DFT results

We ran DFT (r2SCAN) on Ca₂Ni₂Al in C2/c, No. 15 and found that its volume-specific absorption cross-section σ_abs/V of a small sphere in H₂O (400–700 nm) is 22 μm²/μm³ and its volume-specific absorption cross-section σ_abs/V of a small sphere in H₂O (700–1350 nm) is 5.1 μm²/μm³.

When Ca₂Co₅B₄ in Fmmm, No. 69 is calculated with DFT (r2SCAN), the volume-specific absorption cross-section σ_abs/V of a small sphere in H₂O (400–700 nm) is 20 μm²/μm³ and the volume-specific absorption cross-section σ_abs/V of a small sphere in H₂O (700–1350 nm) is 5.5 μm²/μm³.

When Hf3GeN in Cmcm is calculated with DFT (r2SCAN), the volume-specific absorption cross-section σ_abs/V of a small sphere in H₂O (400–700 nm) is 16 μm²/μm³ and the volume-specific absorption cross-section σ_abs/V of a small sphere in H₂O (700–1350 nm) is 5.9 μm²/μm³.

We ran DFT (r2SCAN) on Cu₁₂Ga₃Al in P4/mmm, No. 123 and found that its volume-specific absorption cross-section σ_abs/V of a small sphere in H₂O (400–700 nm) is 24 μm²/μm³ and its volume-specific absorption cross-section σ_abs/V of a small sphere in H₂O (700–1350 nm) is 1.6 μm²/μm³.

When La₂W₂C₃ in C2/m, No. 12 is calculated with DFT (r2SCAN), the volume-specific absorption cross-section σ_abs/V of a small sphere in H₂O (400–700 nm) is 18 μm²/μm³ and the volume-specific absorption cross-section σ_abs/V of a small sphere in H₂O (700–1350 nm) is 5.7 μm²/μm³.

When CaY₂Cu₂AgIn₃ in Amm2, No. 38 is calculated with DFT (r2SCAN), the volume-specific absorption cross-section σ_abs/V of a small sphere in H₂O (400–700 nm) is 17 μm²/μm³ and the volume-specific absorption cross-section σ_abs/V of a small sphere in H₂O (700–1350 nm) is 5.0 μm²/μm³.

When Pt₂AgIn in Cmmm, No. 65 is calculated with DFT (r2SCAN), the volume-specific absorption cross-section σ_abs/V of a small sphere in H₂O (400–700 nm) is 18 μm²/μm³ and the volume-specific absorption cross-section σ_abs/V of a small sphere in H₂O (700–1350 nm) is 5.2 μm²/μm³.

When Cs₂CaInSb₂ in Ibam, No. 72 is calculated with r2SCAN+rVV10, the volume-specific absorption cross-section σ_abs/V of a small sphere in H₂O (400–700 nm) is 11 μm²/μm³ and the volume-specific absorption cross-section σ_abs/V of a small sphere in H₂O (700–1350 nm) is 4.9 μm²/μm³.

When Zr₃GeC₂ in P6₃/mmc, No. 194 is calculated with DFT (r2SCAN), the volume-specific absorption cross-section σ_abs/V of a small sphere in H₂O (400–700 nm) is 15 μm²/μm³ and the volume-specific absorption cross-section σ_abs/V of a small sphere in H₂O (700–1350 nm) is 5.2 μm²/μm³.

We ran DFT (r2SCAN) on CeMnH5 in Cmcm and found that its volume-specific absorption cross-section σ_abs/V of a small sphere in H₂O (400–700 nm) is 9.8 μm²/μm³ and its volume-specific absorption cross-section σ_abs/V of a small sphere in H₂O (700–1350 nm) is 9.5 μm²/μm³.

We ran DFT (r2SCAN) on La₂Pd₂Ge in Immm, No. 71 and found that its volume-specific absorption cross-section σ_abs/V of a small sphere in H₂O (400–700 nm) is 16 μm²/μm³ and its volume-specific absorption cross-section σ_abs/V of a small sphere in H₂O (700–1350 nm) is 4.9 μm²/μm³.

We ran DFT (r2SCAN) on Pt₆Cu₂In in P4₂/mnm, No. 136 and found that its volume-specific absorption cross-section σ_abs/V of a small sphere in H₂O (400–700 nm) is 15 μm²/μm³ and its volume-specific absorption cross-section σ_abs/V of a small sphere in H₂O (700–1350 nm) is 3.0 μm²/μm³.

We ran DFT (r2SCAN) on Ca₂Ir₅B₄ in Fmmm, No. 69 and found that its volume-specific absorption cross-section σ_abs/V of a small sphere in H₂O (400–700 nm) is 15 μm²/μm³ and its volume-specific absorption cross-section σ_abs/V of a small sphere in H₂O (700–1350 nm) is 4.7 μm²/μm³.

When LaYAgZn in F-43m is calculated with DFT (r2SCAN), the volume-specific absorption cross-section σ_abs/V of a small sphere in H₂O (400–700 nm) is 23 μm²/μm³ and the volume-specific absorption cross-section σ_abs/V of a small sphere in H₂O (700–1350 nm) is 6.9 μm²/μm³.

When Ta3VGe2C2 in P3m1 is calculated with DFT (r2SCAN), the volume-specific absorption cross-section σ_abs/V of a small sphere in H₂O (400–700 nm) is 13 μm²/μm³ and the volume-specific absorption cross-section σ_abs/V of a small sphere in H₂O (700–1350 nm) is 4.6 μm²/μm³.

When ScPdAu in I4mm, No. 107 is calculated with DFT (r2SCAN), the volume-specific absorption cross-section σ_abs/V of a small sphere in H₂O (400–700 nm) is 13 μm²/μm³ and the volume-specific absorption cross-section σ_abs/V of a small sphere in H₂O (700–1350 nm) is 9.7 μm²/μm³.